{"formula": "low-density amorphous InGaZnO4 (4.75 g/cm³)", "case": "Zn atom (neighbours O at 1.91, 1.93, 2.00 and 2.02 Å; nearest metal Ga at 2.75 Å; 4.55 Å from the defect) at an O vacancy (charge +1; the missing O was bonded to 2 In and 1 Ga; nearest metals Ga at 1.8 Å, In at 2.1 Å, Zn at 3.3 Å, In at 3.5 Å and In at 3.7 Å)", "xc": "r2SCAN", "remark": "a learned potential made the glass; this form is never the stable one in HSE06", "local s spin magnetization inside the PAW sphere [electrons]": 0.004, "α minus β p-electron population in the atom's PAW sphere [electrons]": 0.004, "local d spin magnetization in the PAW sphere [electrons]": 0.004}